DFT results

Compound	Space group	Case	measured	Theory	Remark	Result
Y2ScTiO6	R-3	-	-	LDA+U	doubtful	hole mass (harmonic mean over directions) 4.891 m_e
C<sub>16</sub>H<sub>10</sub>ZnN<sub>4</sub>O<sub>2</sub>	P-1	-	-	LAK	-	hole mass (harmonic mean over directions) 2.361 m_e
MgBeCd4S6	Cm	on the lattice of MgBeHg4S6	-	DFT-PBEsol	-	hole mass (harmonic mean over directions) 0.472 m_e
Cd3HfSe2Br6	P21/c	-	-	MS1	doubtful	hole mass (harmonic mean over directions) 1.354 m_e
YCuSTe	P2<sub>1</sub>/c	sheared by +2.25% between the [010] and [100] axes	-	DFT-PBEsol	-	hole mass (harmonic mean over directions) 0.419 m_e; energy relative to the unstrained cell 1.297 meV/atom; shear stress 0.890 GPa
orthorhombic Bi<sub>2</sub>Se<sub>3</sub>	Pnma	uniaxially strained by +0.75% along [010]	unstrained Bi2Se3 (R-3m): hole mass = 0.25 m_e (cyclotron mass, B perpendicular to c)	DFT-PBEsol	doubtful	hole mass (harmonic mean over directions) 0.314 m_e
ScPO<sub>4</sub>	P6<sub>2</sub>22	at the lattice parameters of AlPO<sub>4</sub>	-	DFT-PBEsol	-	hole mass (harmonic mean over directions) 2.758 m_e
ZrSnPtS<sub>6</sub>	P3m1	biaxially strained by -0.5% in the (0001) plane	-	MVS	-	hole mass (harmonic mean over directions) 1.884 m_e
NaHg<sub>2</sub>GaO<sub>4</sub>	I-42m	-	-	DFT-r2SCAN	-	hole mass (harmonic mean over directions) 0.324 m_e
ordered MgS<sub>0.5</sub>Te<sub>0.5</sub>	I-42d	-	-	DFT (LDA)	doubtful	hole mass (harmonic mean over directions) 0.729 m_e
AgSbS<sub>2</sub>	Pnma	under 3 GPa pressure	-	DFT-PBEsol	-	hole mass (harmonic mean over directions) 1.029 m_e; median energy of the optical transitions 3.143 eV
LiZnCdGaSe4	I-4	+1.5% biaxial strain in the (110) plane	-	DFT-PBEsol	-	hole mass (harmonic mean over directions) 0.325 m_e; energy relative to the unstrained cell 2.616 meV/atom; mean in-plane stress, positive in tension 1.178 GPa
CsRbLi<sub>2</sub>Br<sub>4</sub>	Imm2	-	-	DFT-r2SCAN	doubtful	hole mass (harmonic mean over directions) 1.320 m_e
YNbNi<sub>2</sub>Sn<sub>2</sub>	R3m	-	-	DFT-PBEsol	-	hole mass (harmonic mean over directions) 0.819 m_e
Al<sub>7</sub>Sb<sub>5</sub>As<sub>2</sub>	R3m	biaxially strained by -2% in the (0001) plane	-	DFT-PBEsol	-	hole mass (harmonic mean over directions) 0.230 m_e; energy relative to the unstrained cell 8.742 meV/atom; mean in-plane stress, positive in tension -2.585 GPa
H<sub>2</sub>TeAsF<sub>5</sub>	P2<sub>1</sub>	-	-	DFT (LDA)	doubtful	hole mass (harmonic mean over directions) 1.733 m_e